Calculated properties

HfO2, (001) film, approximately 8 Å thick
functional: PBEsol
electron affinity: 2.00 eV

AuCd (P-6m2, No. 187), (11-20) slab, 9.1 Å thick film
functional: PBEsol
computed band gap: 0.00 eV

TlYS2 (R-3m, No. 166), (11-20) slab, 7.9 Å thick film
functional: HSE06@PBE
computed band gap: 2.52 eV

AlGaPAs (Cm, No. 8)
functional: r²SCANh
computed band gap: 2.08 eV